## BaUO4 [Pbcm], neutral O vacancy (site 2 of 3), 24-atom cell, from the pure elements
HSE06 results
remark: doubtful: it includes the strain energy of another functional's geometry
formation energy E_f: 4.9 eV

## hexagonal CaYRh4Sn2(11-20) surface [No. 187], film thickness 4.4 Å
r²SCAN results
E_surf: 1.3 J m-2

## monoclinic bismuth oxyselenide(100) surface [No. 15], film thickness 8.3 Å
vdW-DF2 results
E_vac − E_VBM: 4.7 eV
lab value: Bi2O2Se (I4/mmm): ionisation energy = 5.1 eV (n-type, valence band level)

## monoclinic Sb6S4Te5 [No. 12]
LDA results
hole effective mass (harmonic mean over directions): 0.432 m_e